DFT results

Formula & Space group & Case & Method & Result \\
\hline
Ge2OS & P-4m2 & - & rev-vdW-DF2 & calculated density 4.433 g/cm3; mean NN distance 2.357 Å; length of lattice vector a 4.137 Å; unit-cell parameter c 4.232 Å; mean distance between the germanium site and the 4 closest atoms 2.357 Å \\
ordered Ge$_{0.2}$Si$_{0.8}$C & #8 & - & GFN1-xTB (tight binding) & volume per atom 11.5 Å³ per atom \\
Ru-Cu-Co compound RuCu$_{2}$Co$_{3}$ & #156 & - & MACE-MPA-0 (machine-learned potential) & min. optical phonon freq. at Γ (imag. as negative) 63.30 cm⁻¹ \\
ordered InSe$_{0.75}$S$_{0.25}$ & #156 & +1.5% (0001) biaxial strain, out-of-plane dimension fixed & HSE06@PBE & calculated smallest valence-to-conduction band gap at the same k-point 0.856 eV \\